Calculated properties

[rev-vdW-DF2] SiH3SiH2 on Si-terminated Mo3Si(110) with 8.9 Cl atoms per nm² preadsorbed, 1.35 nm² cell (remark: the layer rearranges into a higher form than its reference, and a lower one may exist): shortest silicon-silicon bond from adsorbate to surface = 2.40 Å, length of the longest Si-H bond within the adsorbed species = 1.50 Å, d_Si–Si of the adsorbed species = 2.37 Å